First-principles data

compound & space group & method & In–F nearest-neighbor distance [angstrom] & In–Cl nearest-neighbor distance [angstrom] \\
\hline
Cl3FIn4 & Pmn21 & r²SCAN+rVV10 & 2.28 & 2.72 \\